Q: What does r2SCAN give for In4Bi (P-3m1) (+2.4% shear strain between [0001] and [11-20])?
A: The mean distance to the nearest neighbour is 3.282 Å, the shortest distance from Bi to its first shell of neighbours is 3.378 Å and the longest distance from Bi to its first shell of neighbours is 3.477 Å.

Q: What does r2SCAN give for ordered PtSi0.25Ge0.75 (R3m) (on the lattice of Sn4SiGe3) (remark: doubtful: a control may not isolate what it is meant to, or may not be quite as described)?
A: The mean distance to the nearest neighbour is 2.567 Å and the mean distance from the Pt site to its 4 nearest neighbours is 2.608 Å.

Q: What does r2SCAN give for Nb2Ru7 (C2/m) (on the lattice of Nb2Ni7)?
A: The mean distance to the nearest neighbour is 2.364 Å and the mean distance from the Ru site to its first shell of neighbours is 2.541 Å.

Task: estimate the PBEsol result for Gd2Sn2O7 (Fd-3m) (+5.4% shear strain between [110] and [001]).
Answer: mean distance to the nearest neighbour 2.106 Å, shortest distance from O to its first shell of neighbours 2.029 Å and longest distance from O to its first shell of neighbours 2.293 Å

Q: What does r2SCAN give for Rh7Al (Fm-3m) (-2.25% biaxial strain in the (001) plane, other dimensions held)?
A: The mean distance to the nearest neighbour is 2.625 Å, the shortest distance from Rh to its first shell of neighbours is 2.625 Å and the longest distance from Rh to its first shell of neighbours is 2.655 Å.

Q: What does PBEsol give for a free-standing 2D crystal of TaReS2Se2?
A: The mean distance to the nearest neighbour is 2.436 Å, the height between the outermost atoms is 3.292 Å, the lattice constant a is 3.234 Å, the lattice constant b is 5.596 Å and the mean distance from the Re site to its 6 nearest neighbours is 2.451 Å.

Task: estimate the r2SCAN result for Pd3FePt4 (P4/mmm) (on the lattice of Mn3FePt4).
Answer: mean distance to the nearest neighbour 2.671 Å and mean distance from the Pd site to its 12 nearest neighbours 2.787 Å

Task: estimate the HSE06 result for BeCu2GeS4 (I-4) (-1.5% biaxial strain in the (001) plane, other dimensions held).
Answer: mean distance to the nearest neighbour 2.155 Å, shortest distance from Be to its first shell of neighbours 2.090 Å and longest distance from Be to its first shell of neighbours 2.090 Å

Task: estimate the r2SCAN result for Cs2SnCl5Br (I4mm) (on the lattice of Cs2GeCl5Br).
Answer: mean distance to the nearest neighbour 2.741 Å and mean distance from the Sn site to its 6 nearest neighbours 2.480 Å

Task: estimate the r2SCAN result for Ti3VSi2N2 (P-3m1) (on the lattice of Ti3VAl2N2).
Answer: mean distance to the nearest neighbour 2.249 Å and mean distance from the Si site to its 12 nearest neighbours 2.848 Å

Q: What does r2SCAN give for Sr2Pt4AgSb3 (P-4m2) (-4.5% uniaxial strain along [001], other dimensions held)?
A: The mean distance to the nearest neighbour is 2.746 Å, the shortest distance from Pt to its first shell of neighbours is 2.519 Å and the longest distance from Pt to its first shell of neighbours is 2.647 Å.

Task: estimate the r2SCAN result for Pt3GeS4 (Pmm2) (on the lattice of Ni3GeS4).
Answer: mean distance to the nearest neighbour 2.197 Å and mean distance from the Pt site to its 4 nearest neighbours 2.279 Å

Task: estimate the r2SCAN result for Nb2TaV2Al (C2/m) (+3% shear strain between [001] and [010]).
Answer: mean distance to the nearest neighbour 2.647 Å, shortest distance from Ta to its first shell of neighbours 2.517 Å and longest distance from Ta to its first shell of neighbours 3.079 Å

Q: What does r2SCAN give for Ge2Si7C (Imm2) (+1.5% shear strain between [010] and [100])?
A: The mean distance to the nearest neighbour is 2.260 Å, the shortest distance from Ge to its first shell of neighbours is 2.175 Å and the longest distance from Ge to its first shell of neighbours is 2.358 Å.

Task: estimate the HSE06+D3 result for 3R-MoS2 (R3m) (+6.75% shear strain between [11-20] and [0001]).
Answer: mean distance to the nearest neighbour 2.378 Å, shortest distance from S to its first shell of neighbours 2.377 Å and longest distance from S to its first shell of neighbours 2.384 Å

Task: estimate the HSE06+D3 result for Al4Se4BrClI2 (P1) (on the lattice of Al4Te4BrClI2).
Answer: mean distance to the nearest neighbour 2.350 Å and mean distance from the Se site to its 3 nearest neighbours 2.468 Å